Compound	Space group	Case	lab value	Method	Remark	Result
CuSrBaO2Se	No. 139	biaxially strained by +1.5% in the (001) plane	-	DFT-r2SCAN	-	electronic density of states near the Fermi level (within about 0.4 eV) 0.358 states/eV per atom; E_strained − E_unstrained 5.405 meV/atom; average in-plane stress (σxx + σyy)/2 (tensile > 0) 2.866 GPa
Sr2Zn2In2Cd3Ga	C2	-	-	OFR2	-	ΔHf -0.32 eV atom⁻¹
BaNa4P2	No. 166	fixed Na4BaAs2 cell	-	AM05	-	calculated minimum direct energy gap 0.726 eV
Fe4TiSi3	P4/mmm	-	-	DFT-HSE06	-	C33 554.2 GPa; C44 169.1 GPa; isotropic Poisson ratio (VRH) 0.228; polycrystalline longitudinal sound velocity 8.648 km s⁻¹; transverse elastic wave velocity in the polycrystal 5.135 km s⁻¹; Debye temperature ΘD from the average sound velocity 772.7 K
CdP2	Pna21	-0.5% uniaxial strain along [010]	unstrained CdP2 (phase not stated): band gap 2.02 eV	r2SCAN50	-	calculated band gap 4.26 eV
Ga2Al3N5	I4/mmm	at 6 GPa	-	DFT-PBEsol	without LO-TO splitting	highest-frequency Γ mode without LO–TO splitting 784 cm-1
ordered GaTe0.5Se0.5	No. 187	-2.4% strain applied along the [11-20] axis	-	rVV10	-	lowest optical phonon frequency at Γ (imaginary shown as negative) 18.54 cm-1
Cu6AgPt	No. 123	-	-	DFT-r2SCAN	-	room-temperature resistivity 3.0 micro-ohm cm
Bi2SnPd	No. 65	-	-	DFT (LDA)	-	atomic volume 26.3 Å^3/atom
GaZnAgS3	No. 8	-	-	DFT-HSE06	-	ΔHf -0.73 eV atom⁻¹
CuPS3	No. 136	+3.6% strain along the [001] axis, no transverse cell relaxation	-	DFT-PBEsol	without LO-TO splitting	highest-frequency Γ mode without LO–TO splitting 550 cm-1
InTlCs2Br4	No. 10	-	-	DFT (LDA)	doubtful: it includes the strain energy of another functional's geometry	ΔHf -1.40 eV atom⁻¹
Ga5AlAs2Sb4	P3m1	on the lattice of Ga5AlP2Sb4	-	PET-OMAD-S (machine-learned potential)	without LO-TO splitting	highest-frequency Γ mode without LO–TO splitting 340 cm-1
AlAgZr	No. 187	-0.75% strain applied along the [0001] axis	-	DFT-PBEsol	-	atomic volume 18.1 Å^3/atom
PtSnZrS6	No. 156	-	-	r2SCAN+rVV10	-	lowest optical phonon frequency at Γ (imaginary shown as negative) 24.42 cm-1
Cs2SrPb2Se4	C2/m	-	-	DFT-HSE06	-	electron effective mass m* 0.38 m_e